DFT results

Crystal & Symmetry & System & Theory & Remark & Result \\
\hline
Sr2Ag2In & C2/c & (100) surface, 15.4 Å film & r²SCAN+D4 & - & work function 2.40 eV \\
Ta₆Nb(100) surface & C2/m & t_film = 15.4 Å & HSE03 & - & work function 4.11 eV \\
CaIr₂Sn₂(110) surface & P4/nmm & t_film = 6.5 Å & r²SCAN+rVV10 & doubtful: it includes the strain energy of another functional's geometry & surface energy 1.35 J/m² \\
Ga2Al3P5 & R3m & (11-20) surface, 3.9 Å film & HSE06 hybrid DFT & - & ionization energy 6.37 eV \\